DFT results

Formula; Case; Functional; Remark; Result
gas-phase conversion of AlF3 to Al(OOH)F2 via protonolysis by H2O2 with release of HF; -; ωB97M-V//ωB97X-D3(BJ); -; "H(products) − H(reactants) at 298 K 25.2 kJ mol⁻¹; Gibbs free energy of the products relative to the reactants at 100 °C and 1 bar 29.8 kJ mol⁻¹; Gibbs free energy of the products relative to the reactants at 200 °C and 1 bar 30.8 kJ mol⁻¹; Gibbs free energy of the products relative to the reactants at 300 °C and 1 bar 31.6 kJ mol⁻¹; Gibbs free energy of the products relative to the reactants at 400 °C and 1 bar 32.3 kJ mol⁻¹"
gas-phase oxidative addition IrCp + H2 → IrH2Cp; -; PW6B95-D3(BJ)//ωB97X-D3(BJ); "the same calculation in ωB97M-V missed its lab check on transition metals' reaction enthalpies; strong spin-orbit coupling is left out"; H(products) − H(reactants) at 298 K -252.0 kJ mol⁻¹
gas-phase reaction Al(CH3CH(CH2)CH3)2Br → Al(CH3CH(CH2)CH3)(CH3)Br + CH3CHCH2; -; rev-vdW-DF2//PBE0-D3(BJ); not checked against measurements; 298 K enthalpy of reaction 74.9 kJ mol⁻¹
gas-phase reaction Al(N(CH3)2)2(EtCp) → Al(cyclo[C(CH2)CHCHCHCH])(N(CH3)2)2 + CH3; -; ωB97M(2)//PBE0-D3(BJ); not checked against measurements; 298 K enthalpy of reaction 330.4 kJ mol⁻¹
gas-phase conversion of Hf(CH3O)4 to Hf(CH3O)3Cl via protonolysis by HCl with release of CH3OH; -; CCSD(T)//ωB97X-D3(BJ); the same calculation in ωB97M-V missed its lab check on transition metals' reaction enthalpies; H(products) − H(reactants) at 298 K -34.0 kJ mol⁻¹
gas-phase reaction Ge(OEt)2 → Ge(OH)(OEt) + C2H4; -; ωB97M(2)//PBE0-D3(BJ); not checked against measurements; molar enthalpy of reaction, Δ_rH_m, at 298 K 56.8 kJ mol⁻¹
gas-phase reaction MoCl5 + Si(NH2)4 → Mo(NH2)Cl4 + SiCl(NH2)3; "second reactant: a molecular model of an amino group; surface modeled: silicon nitride"; r2SCAN-D4//ωB97X-D3(BJ); not checked against measurements; H(products) − H(reactants) at 298 K -62.4 kJ mol⁻¹
the gas-phase reaction Al(N(CH3)2)F2 → Al(CH3NCH2)F + HF; -; ωB97M(2)//PBE0-D3(BJ); not checked against measurements; 298 K enthalpy of reaction 357.0 kJ mol⁻¹